Computed values

bare Ru(0001) versus amorphous Si3N4 with 4.3 F and 4.3 NH per nm², initial uptake of tricarbonyl(trimethylenemethane)ruthenium after the inhibitor aniline (100 Pa; a full layer wherever it stays), 10 Pa precursor partial pressure; transition-state theory on optB88-vdW//r²SCAN+rVV10 (no better than guessing on published processes) (remark: r2SCAN+rVV10 missed its lab check on sticking probabilities; first steps on ideal surfaces, not a film's selectivity; one patch of a glass that a learned potential made; the limits are for a further step that takes 1 s or no time; the slab has a lower form; this approach missed its lab check on selectivity; uptake on Ru(0001) may be too high; uptake on fluorinated Si3N4 may be too low); lower limit of log10 of the uptake rate on Ru(0001) over that on fluorinated Si3N4 (250 °C) 10.9; lower limit of log10 of the uptake rate on Ru(0001) over that on fluorinated Si3N4 (350 °C) 9.9; upper limit of log10 of the uptake rate on Ru(0001) over that on fluorinated Si3N4 (250 °C) 13.4; upper limit of log10 of the uptake rate on Ru(0001) over that on fluorinated Si3N4 (350 °C) 12.7